Calculated properties

Crystal  Symmetry  Functional  Result
Ac2SrS2H4  I4/mmm  SOGGA  ΘD (elastic) 321.3 K
half-Heusler NiMgSb  -  r²SCAN  heat of formation -0.4 eV/atom